MACE-MPA-0 (machine-learned potential) gives AgAu3In4O8 (Imm2, No. 44) a polycrystalline shear modulus in the Voigt-Reuss-Hill approximation of 35.74 GPa, a Young's modulus E in the Hill approximation of 96.32 GPa, a ν (Hill average) of 0.347, a v_L (polycrystal) of 4.225 km s⁻¹, a shear sound speed (polycrystalline) of 2.043 km s⁻¹ and an elastic Debye temperature θ_D of 273.7 K.
GGA-PBEsol predicts that LaAuSnS3 (Cmcm) has a calculated E_g^dir of 0.938 eV.
r²SCAN gives HfTiN2O (I4mm, No. 107) a calculated E_g of 1.40 eV.
rVV10 gives C14H20MnN2S10 (P-1, No. 2) a formation energy of -0.08 eV per atom.